First-principles data

Formula; Space group; System; Functional; Remark; Activation energy of diffusion with equilibrium vacancies (Ta-rich) [eV]; Activation energy of diffusion with equilibrium vacancies (N-rich) [eV]
Ta2N; P-31m, No. 162; Be diffusion via vacancies, Ta-site species + V_Ta pair, chemical-potential range cut off by elemental precipitation or spontaneous vacancies, stability against other compounds not imposed; PBEsol on r²SCAN geometries; "the same calculation in r2SCAN missed its lab check; diffusion in real samples may be far faster"; 5.70; 4.11